PBEsol predicts that the band of the Si-O stretch of O bonded to Mo and Si (one mode per cell) at the reacting site after the step O-MoOCl3* + H2O → O-MoOCl2(OH)* + HCl (earlier: MoOCl4 binds at O-H and loses Cl as HCl) on α-cristobalite SiO2(101) surface with 4.9 single silanol groups per nm² (cell covering 1.6 square nanometres) (remark: not checked against measurements; the product may have lower forms; rough, from few k-points) has an IR intensity per cell summed over both in-plane directions of 240 km/mol.
rev-vdW-DF2 gives the band of the Hf-N stretch of NH bonded to Hf and Si (one mode per cell) at the reacting site after the step N-H* + HfCl4 → N-HfCl3* + HCl on (2×1)-reconstructed Si(100) surface with each dimer capped by one NH2 and one H and all NH2 on the same side of the row (cell covering 1.2 square nanometres) (remark: not checked against measurements; the product may have lower forms) an infrared intensity per cell for polarization perpendicular to the surface of 0.2 km/mol.